Relaxed structures from a DFT study of these cases:
- an O vacancy with added N near the interface of amorphous Al2O3 on monolayer WSe2
- an O vacancy near the interface of amorphous Al2O3 on monolayer WSe2

They can include metastable forms and reference structures, such as a clean host or a free molecule. Learned potentials proposed many of the starting structures, and made any amorphous part.

A periodic cell (Al64H8NO99Se32W16, charge +1), relaxed in r2SCAN+rVV10:
220
Lattice="13.1978 0 0 0 11.4296 0 0 0 19.3007" pbc="T T T"
Se 1.11 1.085 1.53
Se 4.397 1.093 1.497
Se 7.707 1.099 1.502
Se 10.987 1.083 1.544
Se 2.746 3.936 1.515
Se 6.054 3.935 1.518
Se 1.096 6.794 1.526
Se 4.408 6.777 1.487
Se 7.714 6.781 1.502
Se 11.001 6.805 1.541
Se 2.745 9.658 1.488
Se 6.051 9.658 1.473
Se 9.355 9.655 1.497
Se 12.645 9.664 1.506
Se 9.337 3.953 1.562
Se 12.639 3.97 1.578
W 4.405 8.693 3.138
W 7.694 8.697 3.149
W 2.761 0.132 3.169
W 6.05 0.136 3.152
W 9.334 0.125 3.177
W 12.654 0.13 3.186
W 1.112 2.989 3.205
W 4.397 2.989 3.182
W 7.695 2.986 3.201
W 10.984 2.989 3.214
W 2.769 5.838 3.175
W 6.055 5.845 3.174
W 9.35 5.853 3.206
W 12.642 5.863 3.217
W 1.102 8.714 3.168
W 11.001 8.708 3.183
Se 4.41 1.077 4.837
Se 10.984 1.063 4.846
Se 1.125 6.809 4.826
Se 4.414 6.804 4.829
Se 7.686 6.815 4.846
Se 2.774 9.647 4.813
Se 9.327 9.642 4.821
Se 6.039 9.66 4.796
Se 12.652 9.659 4.847
Se 1.113 1.074 4.852
Se 7.686 1.071 4.85
Se 2.76 3.942 4.864
Se 6.04 3.946 4.856
Se 9.336 3.94 4.88
Se 12.65 3.939 4.878
Se 10.993 6.819 4.878
H 1.245 7.326 7.023
H 1.747 10.592 6.951
H 9.376 6.174 7.323
O 12.357 0.436 7.685
O 6.77 8.974 7.809
O 1.435 10.304 7.816
H 7.104 8.041 7.878
O 9.464 10.42 7.897
O 1.255 2.318 7.971
O 9.307 5.47 7.971
O 1.137 7.461 7.986
Al 10.624 0.345 8.069
N 9.982 1.993 8.106
O 6.584 0.246 8.174
O 6.717 6.167 8.204
O 4.028 7.388 8.15
O 11.197 2.953 8.326
O 7.06 3.371 8.343
O 11.943 8.829 8.342
O 4.236 1.869 8.376
O 12 5.727 8.389
Al 7.716 10.418 8.412
Al 12.84 2.034 8.451
Al 5.087 8.8 8.54
Al 12.942 10.372 8.534
O 4.304 4.634 8.562
O 4.127 10.251 8.61
Al 5.343 3.229 8.711
Al 12.698 7.225 8.736
Al 5.024 0.344 8.934
Al 10.683 4.74 8.935
Al 7.798 5.004 8.889
Al 8.427 2.415 9.05
Al 5.187 6.22 8.954
Al 2.531 1.97 9.053
Al 2.526 7.243 9.067
Al 10.424 9.412 9.114
Al 2.364 10.218 9.386
O 11.263 10.93 9.649
O 9.204 3.86 9.669
O 2.177 5.747 9.888
O 5.701 7.97 9.921
O 9.617 8.162 9.935
O 2.592 0.431 10.001
O 0.619 10.012 10.018
O 8.094 10.317 10.131
O 12.98 1.704 10.21
Al 3.475 4.527 10.215
O 2.756 8.597 10.223
O 7.735 1.612 10.438
O 2.397 3.088 10.46
O 5.273 3.279 10.524
O 13.196 7.328 10.465
O 5.035 0.59 10.681
O 7.448 5.068 10.726
O 10.542 5.52 10.709
O 4.766 5.806 10.7
Al 11.835 0.652 11.148
Al 0.881 5.882 11.15
Al 8.398 8.892 11.226
O 13.134 4.358 11.269
Al 8.484 0.185 11.402
Al 6.167 1.779 11.428
Al 9.08 4.506 11.381
Al 10.589 7.217 11.364
Al 13.081 9.145 11.385
Al 0.79 2.686 11.539
Al 3.443 0.567 11.646
O 10.134 0.919 11.615
Al 5.896 4.667 11.646
Al 5.603 7.585 11.585
O 11.381 8.777 11.73
Al 2.87 8.597 12.02
O 8.973 7.398 12.071
O 6.766 8.847 12.14
O 10.308 3.46 12.192
Al 11.63 4.659 12.211
O 12.523 10.769 12.237
O 9.075 10.078 12.387
O 3.494 10.294 12.405
O 6.994 0.453 12.46
O 1.725 0.946 12.527
O 1.881 6.122 12.522
O 12.437 1.786 12.639
O 6.527 3.211 12.65
O 1.189 8.788 12.566
O 6.299 6.29 12.708
O 11.578 6.406 12.704
O 4.234 7.714 12.702
O 4.146 1.81 12.815
O 4.398 4.673 13.045
O 1.661 3.386 13.091
Al 10.739 9.932 13.082
Al 10.467 1.87 13.21
O 8.612 5.062 13.18
Al 7.955 6.687 13.227
Al 0.179 0.435 13.494
Al 2.499 5.016 13.746
O 8.633 2.132 13.777
Al 7.015 9.476 13.792
Al 2.612 1.883 13.894
Al 5.09 3.097 13.899
O 12.11 4.218 13.86
Al 4.863 6.354 13.864
O 10.713 0.02 14.04
Al 7.91 3.715 14.047
Al 7.399 0.93 14.082
Al 3.771 10.304 14.155
Al 11.68 6.987 14.336
Al 1.031 8.881 14.31
Al 0.363 3.472 14.408
O 7.721 7.934 14.444
O 10.836 8.605 14.393
O 5.388 9.837 14.693
O 0.342 10.461 14.72
O 7.75 10.775 14.739
O 3.181 0.378 14.886
O 6.022 1.707 14.903
O 0.802 1.777 14.869
O 6.414 4.23 14.886
O 3.426 6.102 14.87
O 2.722 9.027 14.879
O 10.862 2.249 14.982
O 3.541 3.123 14.96
O 0.079 7.558 14.991
O 1.286 4.824 15.084
Al 11.085 3.978 15.331
O 10.937 5.851 15.495
O 5.699 6.854 15.531
Al 10.507 0.579 15.722
O 9.184 4.079 15.813
Al 10.412 8.864 16.135
Al 7.411 7.535 16.183
O 8.791 1.119 16.345
O 12.66 3.532 16.272
Al 4.232 6.347 16.398
Al 5.591 10.058 16.495
O 9.769 10.404 16.507
Al 8.08 10.841 16.505
O 12.097 0.444 16.554
Al 6.454 4.622 16.594
O 9.263 7.62 16.567
Al 0.042 10.494 16.557
Al 3.059 0.449 16.661
Al 5.933 1.68 16.677
Al 0.145 1.773 16.674
Al 3.474 3.397 16.721
Al 9.499 5.849 16.679
Al 2.864 8.889 16.701
Al 0.747 4.731 16.753
Al 0.036 7.729 16.819
O 7.03 9.141 16.848
O 7.63 5.874 16.943
O 11.994 8.989 16.91
Al 8.794 2.729 16.97
O 4.687 4.712 17.036
O 3.901 10.314 17.015
O 6.448 0.072 17.082
O 1.359 0.415 17.091
O 1.184 9.096 17.052
O 4.191 1.788 17.157
O 6.998 3.014 17.255
O 1.88 3.523 17.373
O 3.582 7.534 17.401
O 0.21 6.181 17.508
O 10.1 2.765 18.12
O 10.35 5.351 18.133
H 11.263 5.666 18.176
H 11.664 2.247 18.334
H 10.292 3.72 18.319
O 12.66 2.073 18.412
H 13.026 2.816 18.919

A periodic cell (Al64H8NO99Se32W16, charge +2, net moment 1 μB), relaxed in r2SCAN+rVV10:
220
Lattice="13.1978 0 0 0 11.4296 0 0 0 19.3007" pbc="T T T"
Se 11.051 1.148 1.535
Se 1.176 1.152 1.515
Se 4.467 1.159 1.484
Se 7.776 1.165 1.493
Se 2.817 4.001 1.5
Se 6.124 4.002 1.51
Se 4.477 6.846 1.47
Se 7.784 6.848 1.493
Se 1.164 6.859 1.506
Se 11.067 6.872 1.52
Se 2.817 9.726 1.473
Se 6.122 9.728 1.465
Se 9.421 9.724 1.486
Se 12.711 9.73 1.485
Se 9.399 4.022 1.555
Se 12.707 4.032 1.555
W 6.119 0.208 3.146
W 4.475 8.757 3.128
W 7.765 8.764 3.142
W 2.83 0.2 3.158
W 9.402 0.193 3.174
W 12.721 0.19 3.172
W 7.761 3.047 3.198
W 1.179 3.059 3.191
W 4.466 3.053 3.173
W 11.052 3.059 3.201
W 2.839 5.905 3.161
W 6.119 5.915 3.166
W 9.425 5.923 3.199
W 12.706 5.925 3.199
W 1.17 8.782 3.15
W 11.07 8.775 3.169
Se 1.178 1.141 4.84
Se 4.476 1.143 4.833
Se 11.058 1.137 4.838
Se 1.19 6.875 4.808
Se 4.479 6.871 4.824
Se 7.756 6.88 4.84
Se 2.84 9.713 4.803
Se 6.108 9.728 4.791
Se 9.401 9.706 4.816
Se 12.721 9.722 4.835
Se 7.754 1.136 4.853
Se 2.827 4.01 4.855
Se 6.107 4.015 4.85
Se 9.406 4.007 4.875
Se 12.719 4.007 4.869
Se 11.067 6.887 4.869
H 1.228 7.378 7.032
H 1.695 10.718 6.996
H 9.348 6.208 7.373
O 12.318 0.412 7.683
O 6.737 8.944 7.812
O 1.401 10.3 7.811
H 7.066 8.009 7.895
O 9.434 10.4 7.902
O 1.23 2.274 7.957
O 9.278 5.46 7.969
O 1.109 7.466 7.995
Al 10.591 0.325 8.1
N 9.955 1.979 8.077
O 3.999 7.362 8.15
O 6.551 0.212 8.161
O 6.684 6.144 8.193
O 11.172 2.934 8.305
O 7.034 3.349 8.328
O 11.911 8.813 8.337
O 4.207 1.839 8.368
O 11.97 5.717 8.367
Al 7.684 10.39 8.423
Al 12.813 2.01 8.451
Al 12.909 10.354 8.544
O 4.275 4.602 8.551
Al 5.055 8.774 8.554
O 4.094 10.224 8.604
Al 5.318 3.199 8.712
Al 12.668 7.21 8.74
Al 4.994 0.314 8.931
Al 10.659 4.729 8.932
Al 7.768 4.985 8.885
Al 8.403 2.397 9.04
Al 5.156 6.191 8.955
Al 2.503 1.942 9.054
Al 2.499 7.225 9.074
Al 10.395 9.39 9.123
Al 2.332 10.195 9.389
O 9.182 3.84 9.657
O 11.233 10.911 9.658
O 2.132 5.724 9.873
O 5.673 7.936 9.929
O 9.59 8.134 9.937
O 2.565 0.407 10.003
O 0.591 9.98 10.017
O 8.072 10.291 10.136
O 12.952 1.682 10.206
Al 3.428 4.509 10.197
O 2.735 8.576 10.226
O 7.716 1.582 10.422
O 2.365 3.066 10.451
O 5.261 3.241 10.518
O 13.162 7.304 10.467
O 5.01 0.556 10.678
O 7.42 5.04 10.717
O 10.523 5.502 10.702
O 4.72 5.768 10.691
Al 11.812 0.637 11.16
Al 0.851 5.861 11.153
Al 8.381 8.868 11.236
O 13.108 4.335 11.273
Al 8.467 0.163 11.404
Al 6.146 1.747 11.41
Al 9.064 4.492 11.369
Al 10.57 7.194 11.37
Al 13.057 9.122 11.392
Al 0.764 2.663 11.545
Al 3.418 0.54 11.649
O 10.111 0.904 11.62
Al 5.856 4.647 11.63
Al 5.59 7.584 11.6
O 11.356 8.758 11.731
Al 2.847 8.568 12.025
O 8.952 7.371 12.076
O 6.75 8.836 12.15
O 10.284 3.44 12.188
Al 11.607 4.634 12.221
O 12.501 10.748 12.24
O 9.059 10.059 12.392
O 3.473 10.269 12.406
O 6.978 0.44 12.456
O 1.7 0.924 12.526
O 1.868 6.103 12.512
O 12.417 1.768 12.638
O 6.499 3.186 12.637
O 1.167 8.765 12.569
O 6.28 6.27 12.699
O 11.557 6.383 12.709
O 4.215 7.692 12.708
O 4.12 1.788 12.813
O 4.382 4.647 13.045
O 1.639 3.367 13.093
Al 10.721 9.912 13.089
Al 10.447 1.856 13.221
O 8.586 5.028 13.175
Al 7.937 6.658 13.235
Al 0.156 0.413 13.497
Al 2.479 5 13.745
O 8.609 2.114 13.795
Al 7.004 9.449 13.807
Al 2.584 1.86 13.896
Al 5.048 3.067 13.898
Al 7.812 3.667 13.944
O 12.084 4.194 13.869
Al 4.85 6.328 13.866
O 10.698 0.004 14.043
Al 7.376 0.903 14.083
Al 3.758 10.282 14.155
Al 11.673 6.968 14.342
Al 1.017 8.865 14.312
Al 0.343 3.456 14.412
O 10.827 8.586 14.397
O 7.714 7.908 14.451
O 5.375 9.816 14.697
O 0.326 10.443 14.726
O 7.737 10.757 14.746
O 3.163 0.357 14.885
O 6 1.686 14.898
O 0.779 1.756 14.869
O 6.398 4.207 14.878
O 3.415 6.076 14.874
O 2.708 9.007 14.881
O 10.85 2.23 14.993
O 3.515 3.099 14.964
O 0.073 7.54 14.995
O 1.266 4.81 15.082
Al 11.07 3.965 15.353
O 10.957 5.849 15.524
O 5.695 6.824 15.529
Al 10.492 0.557 15.728
O 9.248 4.084 15.919
Al 10.402 8.838 16.14
Al 7.409 7.51 16.194
O 12.658 3.511 16.285
O 8.794 1.101 16.376
Al 4.227 6.324 16.399
Al 5.579 10.04 16.497
O 9.756 10.378 16.508
Al 8.071 10.825 16.512
O 12.078 0.417 16.569
Al 6.458 4.603 16.585
O 9.256 7.598 16.585
Al 0.028 10.469 16.561
Al 3.046 0.432 16.658
Al 0.117 1.743 16.664
Al 5.925 1.665 16.674
Al 3.469 3.385 16.725
Al 9.512 5.825 16.716
Al 2.855 8.867 16.701
Al 0.744 4.722 16.756
Al 0.025 7.708 16.82
O 11.984 8.969 16.92
O 7.017 9.12 16.855
Al 8.802 2.715 16.999
O 4.691 4.691 17.038
O 7.623 5.855 16.964
O 3.888 10.297 17.02
O 6.437 0.056 17.087
O 1.345 0.403 17.096
O 1.176 9.076 17.062
O 4.181 1.771 17.16
O 6.995 2.994 17.255
O 1.891 3.548 17.402
O 3.581 7.515 17.405
O 0.205 6.166 17.527
O 10.082 2.749 18.195
O 10.38 5.37 18.187
H 11.303 5.663 18.174
H 11.66 2.248 18.346
O 12.658 2.069 18.42
H 10.289 3.708 18.351
H 13.038 2.846 18.858

A periodic cell (Al64H8NO99Se32W16, charge +1), relaxed in r2SCAN+rVV10:
220
Lattice="13.1978 0 0 0 11.4296 0 0 0 19.3007" pbc="T T T"
Se 0.549 0.878 1.621
Se 3.826 0.889 1.612
Se 7.123 0.904 1.605
Se 10.428 0.895 1.626
Se 2.164 3.734 1.612
Se 5.481 3.73 1.617
Se 8.776 3.757 1.646
Se 0.517 6.595 1.601
Se 3.825 6.578 1.588
Se 7.126 6.59 1.597
Se 10.417 6.605 1.646
Se 2.167 9.451 1.585
Se 5.476 9.456 1.57
Se 8.785 9.469 1.593
Se 12.068 9.468 1.615
Se 12.057 3.768 1.676
W 3.826 8.5 3.237
W 7.132 8.511 3.247
W 0.523 2.784 3.3
W 3.817 2.803 3.286
W 7.141 2.796 3.304
W 10.413 2.779 3.313
W 2.173 5.639 3.268
W 5.475 5.634 3.272
W 8.75 5.669 3.306
W 12.092 5.678 3.31
W 0.519 8.494 3.266
W 10.415 8.5 3.285
W 2.186 11.348 3.273
W 5.478 11.342 3.262
W 8.749 11.374 3.276
W 12.109 11.382 3.285
Se 0.55 0.881 4.95
Se 3.835 0.878 4.937
Se 10.416 0.862 4.94
Se 3.824 6.6 4.923
Se 7.1 6.624 4.947
Se 2.195 9.43 4.913
Se 5.466 9.441 4.915
Se 8.755 9.454 4.92
Se 12.08 9.462 4.938
Se 7.112 0.88 4.956
Se 2.175 3.749 4.963
Se 5.467 3.747 4.959
Se 8.77 3.754 4.981
Se 12.077 3.756 4.975
Se 0.542 6.604 4.958
Se 10.421 6.616 4.968
H 1.466 8.426 7.311
H 1.628 11.339 7.293
H 9.596 6.341 7.606
O 7.202 8.95 7.62
O 12.278 0.582 7.665
H 7.529 8.036 7.722
O 9.811 10.078 7.714
O 1.409 10.547 7.808
O 1.426 2.087 7.865
Al 10.541 0.302 7.993
N 8.88 0.954 7.984
O 9.519 5.447 7.95
O 1.415 7.714 7.966
O 6.957 6.117 8.129
O 4.324 7.557 8.055
O 11.761 3.3 8.284
O 7.104 3.361 8.286
O 12.108 6.034 8.285
O 12.206 8.956 8.349
Al 8.07 10.626 8.278
O 4.366 1.881 8.373
Al 12.975 2.132 8.424
Al 5.537 9.168 8.442
O 6.317 10.969 8.379
O 4.453 4.74 8.475
O 4.024 10.204 8.568
Al 12.962 10.586 8.633
Al 5.414 3.295 8.692
Al 12.961 7.4 8.716
Al 11.008 4.771 8.818
Al 7.996 4.922 8.81
Al 5.443 6.4 8.846
Al 4.89 0.276 9.027
Al 2.652 1.999 9.041
Al 8.355 2.299 9.014
Al 2.849 7.374 8.986
Al 10.623 9.361 9.074
Al 2.399 10.235 9.39
O 9.377 3.66 9.505
O 11.353 10.987 9.646
O 2.334 5.875 9.771
O 5.971 8.094 9.796
O 9.823 8.093 9.874
O 2.742 0.468 9.99
Al 3.627 4.646 10.113
O 0.71 10.092 10.063
O 8.454 10.365 10.059
O 13.161 1.697 10.195
O 2.859 8.629 10.249
O 2.49 3.201 10.353
O 7.712 1.642 10.502
O 5.303 3.37 10.501
O 0.117 7.393 10.481
O 7.646 4.972 10.643
O 10.707 5.459 10.636
O 4.969 5.936 10.595
O 5.097 0.588 10.733
Al 11.95 0.688 11.133
Al 1.056 5.959 11.072
Al 8.572 8.881 11.113
O 0.104 4.432 11.242
Al 9.283 4.395 11.213
Al 10.743 7.204 11.281
Al 8.571 0.217 11.365
Al 13.189 9.167 11.397
Al 6.179 1.778 11.481
Al 0.929 2.763 11.473
Al 5.772 7.661 11.464
O 10.231 0.898 11.636
Al 6.044 4.734 11.552
Al 3.524 0.564 11.672
O 11.466 8.822 11.705
O 9.129 7.396 11.988
Al 2.99 8.588 12.018
O 6.946 8.882 12.028
O 10.475 3.435 12.146
Al 11.768 4.684 12.164
O 12.622 10.798 12.257
O 2.091 6.198 12.429
O 3.597 10.313 12.403
O 7.101 0.423 12.496
O 1.87 0.983 12.521
O 9.098 10.04 12.481
O 12.563 1.815 12.62
O 6.623 3.243 12.599
O 6.477 6.324 12.611
O 4.425 7.769 12.633
O 1.308 8.827 12.571
O 11.707 6.434 12.66
O 4.303 1.859 12.788
O 1.823 3.437 13.037
O 4.548 4.741 12.993
O 8.779 5.056 13.121
Al 10.857 9.976 13.067
Al 10.604 1.887 13.216
Al 8.134 6.694 13.161
Al 0.32 0.479 13.463
Al 7.453 9.6 13.595
Al 2.681 5.093 13.676
O 8.756 2.173 13.787
Al 7.946 3.72 13.834
O 12.251 4.256 13.823
Al 5.05 6.444 13.785
Al 2.755 1.934 13.879
Al 5.208 3.173 13.875
O 10.824 0.061 14.047
Al 7.523 0.965 14.093
Al 3.976 10.345 14.123
Al 11.849 7.044 14.288
Al 1.202 8.961 14.302
Al 0.527 3.543 14.351
O 7.952 7.988 14.359
O 11.019 8.667 14.378
O 5.604 9.933 14.622
O 0.515 10.539 14.718
O 0.964 1.851 14.841
O 6.584 4.279 14.83
O 3.612 6.173 14.811
O 7.959 10.854 14.775
O 3.348 0.431 14.854
O 6.162 1.776 14.894
O 3.687 3.185 14.934
O 2.903 9.078 14.852
O 11.025 2.298 14.979
O 1.449 4.905 15.009
O 0.251 7.625 14.962
Al 11.254 4.041 15.322
O 5.9 6.92 15.448
O 11.159 5.931 15.491
Al 10.672 0.632 15.732
O 9.5 4.163 15.99
Al 7.615 7.613 16.098
Al 10.608 8.922 16.119
O 12.854 3.605 16.248
Al 4.44 6.417 16.326
O 9.016 1.185 16.447
Al 5.802 10.131 16.391
Al 6.668 4.689 16.529
O 9.962 10.452 16.527
Al 0.229 10.563 16.544
Al 8.275 10.901 16.529
Al 3.248 0.511 16.624
O 12.272 0.508 16.563
Al 0.3 1.841 16.632
O 9.46 7.686 16.552
Al 6.119 1.752 16.668
Al 3.669 3.48 16.692
Al 0.944 4.824 16.689
Al 9.719 5.914 16.695
Al 3.068 8.948 16.662
Al 0.225 7.797 16.778
O 7.22 9.2 16.823
O 7.821 5.954 16.893
O 12.191 9.061 16.904
Al 9.011 2.808 17.043
O 4.898 4.784 16.98
O 1.384 9.165 17.027
O 4.103 10.378 16.973
O 6.632 0.141 17.072
O 1.543 0.508 17.08
O 4.369 1.864 17.144
O 7.189 3.09 17.241
O 2.095 3.674 17.365
O 3.786 7.585 17.357
O 0.417 6.258 17.487
O 10.574 5.497 18.195
H 11.502 5.774 18.18
O 10.237 2.867 18.306
O 12.835 2.203 18.405
H 11.834 2.393 18.361
H 10.44 3.832 18.434
H 0.045 2.975 18.821

A periodic cell (Al64H8NO99Se32W16, charge -1), relaxed in r2SCAN+rVV10:
220
Lattice="13.1978 0 0 0 11.4296 0 0 0 19.3007" pbc="T T T"
Se 4.358 1.476 1.51
Se 7.677 1.478 1.518
Se 2.703 4.317 1.522
Se 6.02 4.32 1.524
Se 1.056 7.183 1.514
Se 4.373 7.166 1.491
Se 7.68 7.175 1.514
Se 10.953 7.194 1.542
Se 2.709 10.046 1.504
Se 6.024 10.043 1.486
Se 9.319 10.052 1.517
Se 12.605 10.058 1.531
Se 1.079 1.454 1.57
Se 10.963 1.452 1.619
Se 9.299 4.332 1.582
Se 12.601 4.324 1.56
W 4.373 9.079 3.145
W 2.732 0.515 3.196
W 6.014 0.524 3.162
W 9.283 0.505 3.218
W 12.636 0.502 3.239
W 1.071 3.372 3.218
W 4.361 3.377 3.188
W 7.652 3.365 3.214
W 10.954 3.387 3.237
W 2.723 6.228 3.172
W 6.019 6.232 3.18
W 9.31 6.24 3.218
W 12.607 6.239 3.201
W 1.064 9.089 3.176
W 7.666 9.09 3.17
W 10.959 9.097 3.202
Se 1.077 7.183 4.831
Se 4.372 7.188 4.83
Se 2.741 10.02 4.826
Se 6.002 10.049 4.809
Se 1.093 1.464 4.886
Se 4.381 1.469 4.853
Se 7.631 1.457 4.876
Se 10.946 1.462 4.885
Se 2.724 4.337 4.868
Se 6 4.336 4.864
Se 9.29 4.329 4.891
Se 12.621 4.341 4.889
Se 7.649 7.2 4.862
Se 10.963 7.196 4.883
Se 9.294 10.033 4.859
Se 12.62 10.017 4.875
H 1.66 10.843 7.079
H 1.221 8.23 7.388
Al 10.746 1.359 7.606
H 7.301 8.554 7.588
H 9.363 6.356 7.685
O 6.657 9.271 7.724
O 9.241 9.481 7.698
O 12.341 0.532 7.758
O 1.382 10.318 7.838
N 9.136 0.808 7.914
O 1.415 2.244 8
O 9.336 5.437 7.97
O 1.179 7.496 8.017
O 11.529 2.938 8.131
O 6.693 5.849 8.137
O 4.072 7.32 8.139
O 6.929 3.184 8.202
O 12.03 8.808 8.211
O 12.02 5.729 8.288
Al 8.078 10.681 8.259
O 4.231 1.737 8.424
O 6.665 0.411 8.456
Al 13.024 2.033 8.536
Al 5.169 8.741 8.533
O 4.209 4.533 8.569
Al 12.822 10.407 8.632
Al 5.266 3.145 8.708
Al 10.783 4.588 8.741
Al 7.833 4.707 8.733
Al 12.687 7.225 8.7
O 4.15 10.172 8.665
Al 8.011 1.88 8.804
Al 5.22 6.115 8.914
Al 10.424 9.349 8.919
Al 5.045 0.25 9.032
Al 2.575 7.187 9.055
Al 2.599 1.88 9.154
O 9.244 3.447 9.242
Al 2.348 10.142 9.412
O 5.816 7.783 9.832
O 11.379 10.693 9.759
O 2.111 5.713 9.86
O 9.896 8.079 9.981
O 0.647 9.877 10.028
O 2.598 0.34 10.071
O 8.32 10.287 10.096
Al 3.407 4.508 10.22
O 2.813 8.515 10.229
O 13.033 1.599 10.269
O 2.407 3.031 10.52
O 5.318 3.144 10.513
O 13.046 7.212 10.484
O 7.785 1.651 10.575
O 7.579 4.724 10.644
O 10.554 5.214 10.595
O 4.793 5.676 10.663
O 5.032 0.484 10.774
Al 9.182 3.98 10.948
Al 11.834 0.452 11.109
Al 0.807 5.794 11.142
Al 8.529 8.771 11.109
O 13.111 4.235 11.293
Al 10.652 7.058 11.31
Al 8.512 0.123 11.367
Al 13.049 9.068 11.408
Al 6.184 1.682 11.451
Al 5.701 7.51 11.531
Al 0.778 2.58 11.597
Al 5.962 4.541 11.563
Al 3.441 0.47 11.708
O 10.164 0.72 11.7
O 8.98 7.214 11.951
Al 2.91 8.514 12.016
O 11.423 8.616 11.964
O 6.843 8.768 12.012
O 10.236 3.254 12.16
Al 11.549 4.487 12.19
O 12.594 10.68 12.254
O 3.5 10.204 12.427
O 7.038 0.309 12.483
O 1.878 5.985 12.475
O 1.218 8.667 12.547
O 8.999 9.871 12.532
O 1.733 0.86 12.568
O 6.378 6.156 12.615
O 4.297 7.605 12.626
O 12.433 1.683 12.689
O 6.525 3.108 12.659
O 11.525 6.215 12.689
O 4.136 1.729 12.859
O 4.412 4.572 13.031
O 1.651 3.288 13.123
Al 8.044 6.556 13.212
Al 10.713 9.763 13.182
Al 10.496 1.705 13.264
Al 0.189 0.33 13.502
O 8.694 5.021 13.573
Al 7.382 9.466 13.584
Al 2.501 4.924 13.733
Al 4.907 6.25 13.783
Al 2.6 1.795 13.938
O 8.623 2.033 13.867
Al 5.068 3.011 13.917
Al 7.826 3.602 13.928
O 12.048 4.063 13.855
Al 7.382 0.828 14.108
O 10.734 11.301 14.106
Al 3.83 10.223 14.164
Al 11.671 6.862 14.316
Al 1.057 8.791 14.285
Al 0.335 3.381 14.418
O 7.808 7.878 14.373
O 10.82 8.461 14.482
O 5.448 9.804 14.654
O 0.371 10.365 14.741
O 3.456 6.022 14.818
O 7.824 10.718 14.792
O 3.181 0.285 14.904
O 5.998 1.577 14.92
O 0.813 1.692 14.906
O 6.388 4.061 14.904
O 2.756 8.931 14.85
O 10.876 2.118 15.028
O 3.531 3.044 14.985
O 0.09 7.47 14.96
O 1.268 4.755 15.066
Al 11.071 3.873 15.373
O 5.755 6.748 15.431
O 11.02 5.761 15.553
Al 10.531 0.458 15.789
O 9.364 3.978 16.105
Al 7.46 7.444 16.103
Al 10.448 8.731 16.21
O 12.684 3.441 16.282
Al 4.299 6.256 16.326
Al 5.649 9.969 16.416
O 8.884 1.009 16.524
O 12.131 0.336 16.611
Al 6.502 4.506 16.587
O 9.283 7.507 16.607
O 9.807 10.274 16.566
Al 0.088 10.392 16.575
Al 8.121 10.734 16.558
Al 3.093 0.349 16.674
Al 5.963 1.578 16.693
Al 0.158 1.68 16.695
Al 3.506 3.318 16.741
Al 0.772 4.651 16.745
Al 9.556 5.738 16.744
Al 2.922 8.79 16.662
Al 0.08 7.628 16.787
O 7.065 9.033 16.832
O 7.644 5.783 16.919
O 4.726 4.633 17.022
O 12.047 8.887 16.951
O 1.241 8.991 17.033
O 3.95 10.217 16.996
O 1.391 0.331 17.128
Al 8.85 2.627 17.13
O 6.482 11.402 17.102
O 4.215 1.701 17.176
O 7.027 2.907 17.292
O 3.657 7.435 17.347
O 1.915 3.469 17.392
O 0.28 6.104 17.519
H 11.342 5.674 18.239
O 10.422 5.377 18.25
O 12.656 2.051 18.435
H 11.652 2.229 18.385
O 10.09 2.722 18.368
H 10.3 3.687 18.472
H 13.037 2.814 18.894
